First-principles data

With transition-state theory on HSE06-D3(BJ)//r2SCAN+rVV10, we obtain for the reaction O-H* + Ru(PhEt)(Et-chd) → O-Ru(PhEt)(Et-chd·H)* (Ru(PhEt)(Et-chd) = (1-ethyl-1,4-cyclohexadiene)(ethylbenzene)ruthenium) at a full inhibitor layer of acetic acid (bound by AcOH + OH* → C2H3O2* + H2O; 0.7 per nm²) on amorphous SiO2 with a methylated surface, used as a model of SiOCH, having 2.8 Si-CH3 and 1.4 OH per square nanometer (10 Pa gas pressure, 1.45 nm² cell) (remark: not checked against measurements; one patch of a glass that a learned potential made; the slab may have a lower form; with estimated vibrations) a log10 of the reverse rate constant in s⁻¹ (250 °C) of 5.5.

Calculations on the reaction O-H* + Hf(OtBu)4 → O-Hf(OtBu)3* + tBuOH (Hf(OtBu)4 = tetrakis(tert-butoxo)hafnium) at a full inhibitor layer of butylphosphonic acid (bound by BuPO3H2 + OH* → PC4H10O3* + H2O; 3.3 per nm²), less one molecule per cell, on amorphous HfO2 with 6.7 OH per nm² (1.19 nm² cell, gas at 10 Pa) with transition-state theory on HSE06-D3(BJ)//r2SCAN+rVV10 (remark: not checked against measurements; a surface atom is drawn up, over an unknown barrier; an unconfirmed saddle; one patch of a glass that a learned potential made; with estimated vibrations) yield a log10 of the reverse rate constant in s⁻¹ (250 °C) of 12.1 and a log10 of the reaction probability per collision (250 °C) of -6.5.

With transition-state theory on r2SCAN+rVV10, we obtain for the reaction C3H7Si* → C3H7* + Si* at a full inhibitor layer of trichloro(propyl)silane (bound by Si(nPr)Cl3 → SiC3H7* + 3 Cl*; 1.3 per nm²) on clean W(110) surface (1.48 nm² surface unit cell) (remark: this method missed its lab check on layers' densities and losses; the products may lie far above their lowest places) a log10 of the reverse rate constant in s⁻¹ (250 °C) of 11.1.

With transition-state theory on optB88-vdW//r2SCAN+rVV10, we obtain for the reaction Ru(EtCp)2 → C14H17Ru* + H* (by C-H scission; Ru(EtCp)2 = bis(ethylcyclopentadienyl)ruthenium) at a full inhibitor layer of CF3COOH (bound by CF3COOH → C2O2F3* + ½ H2; 6.1 per nm²), less one molecule per cell, on clean Cu(111) surface (10 Pa gas pressure, 1.48 nm² cell) (remark: not checked against measurements; with estimated vibrations) a log10 of the reverse rate constant in s⁻¹ (250 °C) of 11.7 and a log10 of the reaction probability per collision (250 °C) of -6.3.

With transition-state theory on r2SCAN+rVV10, we obtain for the reaction MoCl5 → MoCl4* + Cl* at a full inhibitor layer of pyridine (bound by pyridine → C5H4N* + ½ H2; 4.5 per nm²) on bare TiN(100) (1.78 nm² cell, gas at 10 Pa) (remark: not checked against measurements; each molecule is taken to wait as the bound ion; from a constrained structure, not a true saddle; the top may be a constrained point on the way into the layer; with estimated vibrations) a log10 of the reverse rate constant in s⁻¹ (400 °C) of 5.1.

Calculations on the reaction C5H9O2* + H2 → tBuCOOH + H* at a full inhibitor layer of pivalic acid (bound by tBuCOOH + NH2* → C5H9O2* + NH3; 3.4 per nm²) on NH2/NH-terminated amorphous Si3N4 (4.3 NH2/nm², 4.3 NH/nm²) (10 Pa gas pressure, 1.16 nm² cell) with transition-state theory on rev-vdW-DF2//r2SCAN+rVV10 (remark: r2SCAN+rVV10 missed its lab check on layers' densities and losses; a higher saddle may lie on the way; its edge-sharing tetrahedra may be unusually reactive; one patch of a glass that a learned potential made; the slab has a lower form) yield a log10 of the reverse rate constant in s⁻¹ (250 °C) of -4.0 and a log10 of the reaction probability per collision (250 °C) of -21.2.

Calculations on the reaction [C2H5O]* + MoO2Cl2 → Cl* + [C2H5O]MoO2Cl at a full inhibitor layer of ethanol (bound by EtOH → C2H5O* + ½ H2; 5.4 per nm²) on clean Co(0001) surface (10 Pa gas pressure, 1.47 nm² cell) with transition-state theory on r2SCAN+rVV10 (remark: not checked against measurements; from a constrained structure, not a true saddle; the top may be a constrained point on the way into the layer; with estimated vibrations) yield a log10 of the reverse rate constant in s⁻¹ (400 °C) of 0.8 and a log10 of the reaction probability per collision (400 °C) of -1.9.

With transition-state theory on rev-vdW-DF2//r2SCAN+rVV10, we obtain for the reaction CoCp(CO)2 → Co(C5H5)(CO)* + CO* (CoCp(CO)2 = dicarbonyl(cyclopentadienyl)cobalt) at a full inhibitor layer of (dimethylamino)trimethylsilane (bound by SiMe3(NMe2) → SiC5H14N* + ½ H2; 1.9 per nm²), less one molecule per cell, on clean Ru(0001) surface (10 Pa gas pressure, 1.57 nm² cell) (remark: not checked against measurements; its electronic state is in doubt; with estimated vibrations) a log10 of the reverse rate constant in s⁻¹ (250 °C) of 10.0.